Computed values

compound, system, theory, result
gaseous RuH2(CO)3⁺, "doublet, rearranged, cation of: tricarbonyldihydridoruthenium", ωB97X-D3(BJ), shortest Ru-H distance 1.837 Å; shortest Ru-C distance 1.950 Å
gaseous RuH3⁺, "triplet, rearranged, cation of: ruthenium trihydride", ωB97X-D3(BJ), shortest Ru-H distance 1.549 Å